With harmonic transition-state theory on RPBE//rev-vdW-DF2, we obtain for Si2H6* → 2 SiH3* on Si-precovered Ru(0001) (11.8 Si/nm²) (1.02 nm² cell) (remark: the layer has a lower arrangement that the search missed; a lower path, on which other bonds change too, may exist; the reactant is unbound in this method, so this means little) a log10 of the forward rate constant in s⁻¹ at 200 °C of 1.8, a log10 of the forward rate constant in s⁻¹ at 300 °C of 3.5 and a log10 of the forward rate constant in s⁻¹ at 400 °C of 4.6.

With harmonic transition-state theory on RPBE//rev-vdW-DF2, we obtain for the splitting of adsorbed Ta(NH2)I3 into adsorbed Ta(NH)I3 and one hydrogen adatom on the nitrogen-terminated (10-11) plane of epsilon-phase TaN (remark: the barrier may be far too high, as the path may not begin at the reactant's lowest pose; no saddle was found on the path; a reactant or product has no intact minimum; further bonds break past the saddle) a log10 of the forward rate constant in s⁻¹ at 200 °C of 7.3, a log10 of the forward rate constant in s⁻¹ at 300 °C of 8.4 and a log10 of the forward rate constant in s⁻¹ at 400 °C of 9.2.

With harmonic transition-state theory on RPBE//rev-vdW-DF2, we obtain for the reaction Co(tmeda)(C2H4)Cl* → Co(tmeda)Cl* + C2H4* on Al/Co-terminated CoAl(110) (tmeda: tetramethylethylenediamine) (remark: a pose with a barely broken bond is lower; may include the slab's own magnetism) a log10 of the forward rate constant in s⁻¹ at 200 °C of 12.7, a log10 of the forward rate constant in s⁻¹ at 300 °C of 13.0 and a log10 of the forward rate constant in s⁻¹ at 400 °C of 13.1.

With harmonic transition-state theory on rev-vdW-DF2, we obtain for decomposition of adsorbed SiH(CH3)2 to adsorbed SiHCH3 and adsorbed CH3 on the Mo(110) surface (remark: this method missed its lab check on barriers) a log10 of the forward rate constant in s⁻¹ at 200 °C of 8.4, a log10 of the forward rate constant in s⁻¹ at 300 °C of 9.2, a log10 of the forward rate constant in s⁻¹ at 400 °C of 9.8 and a log10 k_b (s⁻¹ per site, unit coverages) at 300 °C of 2.5.

With harmonic transition-state theory on r2SCAN+rVV10//rev-vdW-DF2, we obtain for the reaction CCHCHC(CH)CHC* + O* → CCHCHC(C)CHC* + OH* on the Rh(111) surface (remark: the same calculation in rev-vdW-DF2 missed its lab check on barriers; the slab's lower magnetic state isn't used) a log10 of the forward rate constant in s⁻¹ at 200 °C, per site at unit coverages of -1.6, a log10 of the forward rate constant in s⁻¹ at 300 °C, per site at unit coverages of 1.1, a log10 of the forward rate constant in s⁻¹ at 400 °C, per site at unit coverages of 3.0 and a log10 k_b (s⁻¹ per site, unit coverages) at 300 °C of 1.2.

Calculations on the elementary step CH3OH* + * → CH2OH* + H* on tetragonal WSi2(112) with Si termination with harmonic transition-state theory on RPBE//rev-vdW-DF2 yield a log10 of the forward rate constant in s⁻¹ at 200 °C of -2.0, a log10 of the forward rate constant in s⁻¹ at 300 °C of 0.6, a log10 of the forward rate constant in s⁻¹ at 400 °C of 2.4, a log10 k_b (s⁻¹ per site, unit coverages) at 300 °C of -4.5 and a log10 of the reactive sticking probability at 300 °C of -14.3.

Calculations on SiH3N(CH3)2* dissociation to SiH2N(CH3)2* + H* on Ni-terminated δ-Ni2Si(100) (cell axes ordered b < a < c) with harmonic transition-state theory on rev-vdW-DF2 (remark: this method missed its lab check on barriers; it probably has a faster way to split) yield a log10 of the forward rate constant in s⁻¹ at 200 °C of 12.8, a log10 of the forward rate constant in s⁻¹ at 300 °C of 13.0, a log10 of the forward rate constant in s⁻¹ at 400 °C of 13.1, a log10 k_b (s⁻¹ per site, unit coverages) at 300 °C of 7.8 and a log10 of the reactive sticking probability at 300 °C of 0.0.

With harmonic transition-state theory on optB88-vdW//rev-vdW-DF2, we obtain for the reaction Ti(N(CH3)2)3Cp(NH)* + H* → Ti(N(CH3)2)2Cp(NH)* + HN(CH3)2* on N/Ti-terminated TiN(100) (remark: the same calculation in rev-vdW-DF2 missed its lab check on barriers; a lower path, on which other bonds change too, may exist) a log10 of the forward rate constant in s⁻¹ at 200 °C, per site at unit coverages of 4.9, a log10 of the forward rate constant in s⁻¹ at 300 °C, per site at unit coverages of 6.2, a log10 of the forward rate constant in s⁻¹ at 400 °C, per site at unit coverages of 7.2 and a log10 k_b (s⁻¹ per site, unit coverages) at 300 °C of -10.4.

With harmonic transition-state theory on r2SCAN+rVV10//rev-vdW-DF2, we obtain for the reaction HCl* → Cl* + H* on Si-terminated tetragonal MoSi2(112) precovered with 3.2 Cl per nm² (1.24 nm² cell) (remark: the same calculation in rev-vdW-DF2 missed its lab check on clean surfaces' barriers) a log10 of the forward rate constant in s⁻¹ at 200 °C of 9.7, a log10 of the forward rate constant in s⁻¹ at 300 °C of 10.2, a log10 of the forward rate constant in s⁻¹ at 400 °C of 10.6 and a log10 k_b (s⁻¹ per site, unit coverages) at 300 °C of 0.5.

With harmonic transition-state theory on r2SCAN+rVV10//rev-vdW-DF2, we obtain for the reaction AlH(N(CH3)2)2* → AlH(N(CH3)2)* + N(CH3)2* on Al-terminated Al3Ti(110) (remark: the same calculation in rev-vdW-DF2 missed its lab check on barriers) a log10 of the forward rate constant in s⁻¹ at 200 °C of 2.6, a log10 of the forward rate constant in s⁻¹ at 300 °C of 4.6, a log10 of the forward rate constant in s⁻¹ at 400 °C of 6.0, a log10 k_b (s⁻¹ per site, unit coverages) at 300 °C of 5.9 and a log10 of the reactive sticking probability at 300 °C of 0.0.

Calculations on C2H5* dissociation to C2H4* + H* over N-precovered (10.9 nm⁻²), Al-terminated θ-CuAl2(001) (1.46 nm² cell) with harmonic transition-state theory on RPBE//rev-vdW-DF2 (remark: the surface itself rearranges; may include a further rebuilding of the surface) yield a log10 of the forward rate constant in s⁻¹ at 200 °C of -3.9, a log10 of the forward rate constant in s⁻¹ at 300 °C of -1.0, a log10 of the forward rate constant in s⁻¹ at 400 °C of 1.0 and a log10 k_b (s⁻¹ per site, unit coverages) at 300 °C of 11.0.

Calculations on Mo(NH2)Cl5* dissociation to Mo(NH)Cl5* and H* on the Mo/N termination of β-Mo2N(001) with harmonic transition-state theory on rev-vdW-DF2 (remark: this method missed its lab check on barriers) yield a log10 of the forward rate constant in s⁻¹ at 200 °C of 2.3, a log10 of the forward rate constant in s⁻¹ at 300 °C of 4.3, a log10 of the forward rate constant in s⁻¹ at 400 °C of 5.7 and a log10 k_b (s⁻¹ per site, unit coverages) at 300 °C of 3.2.

With harmonic transition-state theory on RPBE//rev-vdW-DF2, we obtain for the reaction TiCpCl3* → Ti(cyclo[CCHCHCHCH])Cl3* + H* on Si-terminated C49-TiSi2(021) (axes a < c < b) (remark: further bonds break past the saddle; the reactant is unbound in this method, so this means little) a log10 of the forward rate constant in s⁻¹ at 200 °C of 2.0, a log10 of the forward rate constant in s⁻¹ at 300 °C of 3.7 and a log10 of the forward rate constant in s⁻¹ at 400 °C of 4.9.

With harmonic transition-state theory on RPBE//rev-vdW-DF2, we obtain for the reaction SiBrI3* → SiI3* + Br* on Si-terminated Mo3Si(110) (remark: it probably has a faster way to split; no saddle was found on the path) a log10 of the forward rate constant in s⁻¹ at 200 °C of 11.0, a log10 of the forward rate constant in s⁻¹ at 300 °C of 11.5, a log10 of the forward rate constant in s⁻¹ at 400 °C of 11.9, a log10 k_b (s⁻¹ per site, unit coverages) at 300 °C of 7.0 and a log10 of the reactive sticking probability at 300 °C of 0.0.

With harmonic transition-state theory on rev-vdW-DF2, we obtain for CH3C(CH)O* → CH3CCH* + O* on Ni/Si-terminated NiSi(111) (remark: this method missed its lab check on barriers) a log10 of the forward rate constant in s⁻¹ at 200 °C of 1.4, a log10 of the forward rate constant in s⁻¹ at 300 °C of 3.2, a log10 of the forward rate constant in s⁻¹ at 400 °C of 4.6 and a log10 k_b (s⁻¹ per site, unit coverages) at 300 °C of -3.3.

With harmonic transition-state theory on r2SCAN+rVV10//rev-vdW-DF2, we obtain for the reaction CHCHCHC* + O* → CCHCHC* + OH* on the Ni(111) surface (remark: the same calculation in rev-vdW-DF2 missed its lab check on barriers) a log10 of the forward rate constant in s⁻¹ at 200 °C, per site at unit coverages of -0.8, a log10 of the forward rate constant in s⁻¹ at 300 °C, per site at unit coverages of 1.8, a log10 of the forward rate constant in s⁻¹ at 400 °C, per site at unit coverages of 3.6 and a log10 k_b (s⁻¹ per site, unit coverages) at 300 °C of 1.7.